{"compound": "MnO3Ti", "space_group": "R3c", "method": "r2SCAN", "computed electronic band gap [eV]": 1.64}
{"compound": "NiFe2TaO6", "space_group": "P1", "method": "r²SCAN+U", "computed electronic band gap [eV]": 1.22}
{"compound": "CuLi6N3Ni2", "space_group": "R-3", "method": "PBEsol", "computed electronic band gap [eV]": 0.00}
{"compound": "F5Fe2O2Sc", "space_group": "P21/c", "method": "r²SCAN+U", "computed electronic band gap [eV]": 2.92}
{"compound": "Cl16Mn9Te2", "space_group": "Pnnm", "method": "HSE06", "computed electronic band gap [eV]": 1.81}
{"compound": "FeNdTe3", "space_group": "P-1", "method": "r²SCAN+rVV10", "remark": "4f levels left out", "computed electronic band gap [eV]": 0.00}
{"compound": "AgAsMoS", "space_group": "P3m1", "method": "HSE06", "computed electronic band gap [eV]": 0.56}
{"compound": "Se4SiZr", "space_group": "P21/c", "method": "r²SCAN+rVV10", "computed electronic band gap [eV]": 0.57}
{"compound": "AlOF", "space_group": "Pnma", "method": "HSE06", "computed electronic band gap [eV]": 7.30}
{"compound": "AlMg2Rh5V2", "space_group": "R-3m", "method": "r2SCAN", "computed electronic band gap [eV]": 0.00}
{"compound": "AlAsCa2O6", "space_group": "P21/c", "method": "HSE06", "computed electronic band gap [eV]": 4.66}
{"compound": "KO6RuSrTi", "space_group": "Pmmm", "method": "HSE06", "computed electronic band gap [eV]": 2.40}